Simulation summary

Al1 N3 Si1 Sr1 (space group P2$_1$); the study of doping limits (r2SCAN, against HSE06's band edges); E$_C$ − E$_F$ at the n-type doping limit: 1.53 eV; p-type doping limit above the VBM: 0.81 eV; larger of the n-type and p-type doping limits: 1.53 eV
cubic indium germanate; the study of doping limits (r2SCAN, against HSE06's band edges); E$_C$ − E$_F$ at the n-type doping limit: -0.88 eV; p-type doping limit above the VBM: 1.54 eV; lower of the n-type and p-type doping limits: -0.88 eV
Al1 La3 Mg1 O8 Sr1 (space group Amm2); the study of doping limits (r2SCAN, against HSE06's band edges); E$_C$ − E$_F$ at the n-type doping limit: 0.16 eV; p-type doping limit above the VBM: 1.69 eV
Mg2Ge2As3P (space group C2); the study of doping limits (r2SCAN, against HSE06's band edges); E$_C$ − E$_F$ at the n-type doping limit: 0.24 eV; p-type doping limit above the VBM: 0.21 eV
Ag1 Cu2 P1 S4 (space group Pmn2$_1$); the study of doping limits (r2SCAN, against HSE06's band edges); E$_C$ − E$_F$ at the n-type doping limit: 1.47 eV; p-type doping limit above the VBM: -0.97 eV; lower of the n-type and p-type doping limits: -0.97 eV
Zn3(AsO4)2·4H2O (space group P-1); the study of doping limits (r2SCAN, against HSE06's band edges); E$_C$ − E$_F$ at the n-type doping limit: 0.90 eV; p-type doping limit above the VBM: 1.95 eV
hexagonal InGaO$_3$; the study of doping limits (r2SCAN, against HSE06's band edges); E$_C$ − E$_F$ at the n-type doping limit: -1.60 eV; p-type doping limit above the VBM: 1.22 eV
Pb2ZrTiO6 (space group P4mm); the study of doping limits (r2SCAN, against HSE06's band edges); E$_C$ − E$_F$ at the n-type doping limit: 0.91 eV; p-type doping limit above the VBM: 0.95 eV
Ba4 N4 V1 (space group P-1); the study of doping limits (r2SCAN, against HSE06's band edges); E$_C$ − E$_F$ at the n-type doping limit: -0.049 eV; p-type doping limit above the VBM: -0.57 eV
LiCuZrTe3 (space group C2/m); the study of doping limits (r2SCAN, against HSE06's band edges); E$_C$ − E$_F$ at the n-type doping limit: 0.40 eV; p-type doping limit above the VBM: 0.14 eV
β-germanium(IV) sulfide (space group P2$_1$/c); the study of doping limits (r2SCAN+rVV10, against HSE06's band edges); E$_C$ − E$_F$ at the n-type doping limit: 0.014 eV; p-type doping limit above the VBM: 0.22 eV
Dy12Ge5S28 (space group P1); the study of doping limits (r2SCAN+rVV10, against HSE06's band edges); E$_C$ − E$_F$ at the n-type doping limit: 0.08 eV; p-type doping limit above the VBM: 0.71 eV
RbCdCl3 (space group Pnma); the study of doping limits (r2SCAN, against HSE06's band edges); E$_C$ − E$_F$ at the n-type doping limit: 0.81 eV; p-type doping limit above the VBM: 0.45 eV
Mg2 N3 Ta1 (space group Cmc2$_1$); the study of doping limits (r2SCAN, against HSE06's band edges); E$_C$ − E$_F$ at the n-type doping limit: 0.15 eV; p-type doping limit above the VBM: 1.20 eV; larger of the n-type and p-type doping limits: 1.20 eV
NaInO2 (space group R-3m); the study of doping limits (r2SCAN+rVV10, against HSE06's band edges); E$_C$ − E$_F$ at the n-type doping limit: -0.70 eV; p-type doping limit above the VBM: 0.76 eV
ordered Ga$_{0.75}$Al$_{0.25}$N (space group Pm); the study of doping limits (r2SCAN+rVV10, against HSE06's band edges); E$_C$ − E$_F$ at the n-type doping limit: -0.84 eV; p-type doping limit above the VBM: 0.15 eV; larger of the n-type and p-type doping limits: 0.15 eV
perovskite SmInO$_3$; the study of doping limits (r2SCAN, against HSE06's band edges); E$_C$ − E$_F$ at the n-type doping limit: 0.34 eV; p-type doping limit above the VBM: 0.72 eV
Dy2S3 (space group Pnma); the study of doping limits (r2SCAN, against HSE06's band edges); E$_C$ − E$_F$ at the n-type doping limit: -1.12 eV; p-type doping limit above the VBM: 0.09 eV
I1 Sc1 Se1 (space group Pmmn); the study of doping limits (r2SCAN+rVV10, against HSE06's band edges); E$_C$ − E$_F$ at the n-type doping limit: -0.38 eV; p-type doping limit above the VBM: -0.04 eV
wurtz-kesterite Ag$_2$ZnSiS$_4$; the study of doping limits (r2SCAN+rVV10, against HSE06's band edges); E$_C$ − E$_F$ at the n-type doping limit: 1.241 eV; p-type doping limit above the VBM: 0.33 eV
BaSnS3 (space group Pnma); the study of doping limits (r2SCAN, against HSE06's band edges); E$_C$ − E$_F$ at the n-type doping limit: -0.22 eV; p-type doping limit above the VBM: 0.38 eV
zinc(II) selenide (ZnSe); the study of doping limits (r2SCAN, against HSE06's band edges); E$_C$ − E$_F$ at the n-type doping limit: -0.146 eV; p-type doping limit above the VBM: -0.47 eV
Na3 O6 Sb1 Zn2 (space group C2/m); the study of doping limits (r2SCAN, against HSE06's band edges); E$_C$ − E$_F$ at the n-type doping limit: 0.61 eV; p-type doping limit above the VBM: 0.58 eV
ordered Cd$_{0.5}$Zn$_{0.5}$Se (space group P-4m2); the study of doping limits (r2SCAN+rVV10, against HSE06's band edges); E$_C$ − E$_F$ at the n-type doping limit: -0.47 eV; p-type doping limit above the VBM: -0.30 eV
Ag1 Cd1 Cu1 S4 Si1 (space group I-4); the study of doping limits (r2SCAN, against HSE06's band edges); E$_C$ − E$_F$ at the n-type doping limit: 0.95 eV; p-type doping limit above the VBM: 0.50 eV; lower of the n-type and p-type doping limits: 0.50 eV
Na1 Pt2 Se3 (space group P6$_3$mc); the study of doping limits (r2SCAN+rVV10, against HSE06's band edges); E$_C$ − E$_F$ at the n-type doping limit: 0.06 eV; p-type doping limit above the VBM: 0.43 eV
scheelite-type calcium molybdate; the study of doping limits (r2SCAN, against HSE06's band edges); E$_C$ − E$_F$ at the n-type doping limit: -0.372 eV; p-type doping limit above the VBM: 1.24 eV
Na2 O9 Sn4 (space group P-3c1); the study of doping limits (r2SCAN, against HSE06's band edges); E$_C$ − E$_F$ at the n-type doping limit: -1.04 eV; p-type doping limit above the VBM: 1.82 eV
ordered GeSe$_{0.75}$S$_{0.25}$ (space group Pmn2$_1$); the study of doping limits (r2SCAN, against HSE06's band edges); E$_C$ − E$_F$ at the n-type doping limit: 0.933 eV; p-type doping limit above the VBM: -0.23 eV
B2 C2 Ca1 (space group I4/mcm); the study of doping limits (r2SCAN+rVV10, against HSE06's band edges); E$_C$ − E$_F$ at the n-type doping limit: -1.88 eV; p-type doping limit above the VBM: -0.25 eV; larger of the n-type and p-type doping limits: -0.25 eV
Lu6Ge4O17 (space group P2/c); the study of doping limits (r2SCAN, against HSE06's band edges); E$_C$ − E$_F$ at the n-type doping limit: 1.17 eV; p-type doping limit above the VBM: 0.99 eV
Cu2CdSiTeSe3 (space group Cm); the study of doping limits (r2SCAN+rVV10, against HSE06's band edges); E$_C$ − E$_F$ at the n-type doping limit: 0.68 eV; p-type doping limit above the VBM: 0.02 eV; lower of the n-type and p-type doping limits: 0.02 eV